According to revTPSS, tetragonal Sn2TiZrSe2 [P4mm] has a calculated band gap of 0.00 eV.
At the PET-MAD-S 1.6 (machine-learned potential) level, rhombohedral CaBaPCl [R3m] shows a bulk modulus of 33 GPa.
At the DFT-PBEsol level, cubic CuRh [Pm-3m] shows a volume of 12.6 Å³ per atom.
At the non-SCC DFTB (tight binding) level, hexagonal SiO2 (silicon(IV) oxide) [P6222] (uniaxial ε_[0001] = +2.4%, ε⊥ = 0) shows an energy relative to the unstrained cell of 4.917 meV/atom and a uniaxial stress, positive in tension of 4.996 GPa.
According to DFT-PBEsol, tetragonal ZnBe4Se5 [I-4m2] has a mean electron effective mass of 0.40 electron masses.
According to DFT-PBEsol, cubic AlAg2NaCl6 [Fm-3m] has a formation energy of -0.91 eV per atom.
According to WC, monoclinic Bi2InCu2 [P21/m] (with the lattice vectors of Au2InBi2) (remark: doubtful) has a density of states within about 0.2 eV of the Fermi level of 0.412 states/eV per atom.
According to DFT-PBEsol, tetragonal Sn2HgLu [P4/nmm] has an elastic constant C33 of 102.9 GPa, an elastic constant C44 of 30.29 GPa, a Poisson's ratio (Hill average) of 0.322, a longitudinal speed of sound in a polycrystal of 3.143 km/s, a transverse speed of sound in a polycrystal of 1.612 km/s and an elastic Debye temperature of 188.2 K.
At the DFT-r2SCAN level, tetragonal OsRbCsCl4Br2 [I-4m2] shows a largest spin moment on one atom of 1.321 μB.
At the DFT-r2SCAN level, Sr2Fe2OSe2F2 [I4/mmm] (no spin) shows a volume of 15.7 Å³ per atom.
According to DFT-PBEsol, tetragonal tungsten monoboride (uniaxial ε_[100] = +4.5%, ε⊥ = 0) has a reflectance at 589 nm of 62.86 %, a refractive index at 589 nm of 3.550, an extinction coefficient at 589 nm of 4.187, a refractive index at 193 nm of 2.107 and an extinction coefficient at 193 nm of 2.506.
At the MACE-MPA-0 (machine-learned potential) level, monoclinic HgAg2SiSe2Te2 [Pm] (under uniaxial strain of -3.6% in the [001] direction) shows an energy relative to the unstrained cell of 3.807 meV/atom and a uniaxial stress, positive in tension of -1.069 GPa.
At the DD-RSH-CAM level, cubic RuMg2H6 [Fm-3m] (at 6 GPa) (remark: doubtful: the step to a band edge, which was taken from another method's bands, may not hold here) shows a calculated band gap of 5.23 eV.
According to DFT-HSE06, rhombohedral InRu4Nb3 [R-3m] (+1.5% biaxial strain parallel to (0001)) has a density of states within about 0.2 eV of the Fermi level of 0.739 states/eV per atom, an energy relative to the unstrained cell of 9.123 meV/atom and a mean in-plane stress, positive in tension of 5.826 GPa.
At the r²SCAN+D3(BJ) level, triclinic C12H10Cl2ZnN2O4 [P-1] (under uniaxial strain of -3% in the [100] direction) (remark: doubtful: the cell isn't fully relaxed) shows a hole mass (harmonic mean over directions) of 1.290 m_e, an energy relative to the unstrained cell of 1.067 meV/atom and a uniaxial stress, positive in tension of -1.111 GPa.
At the GAM level, trigonal AlIn2N2As [P3m1] (+2% biaxial strain parallel to (0001)) shows a mean in-plane stress, positive in tension of 2.829 GPa.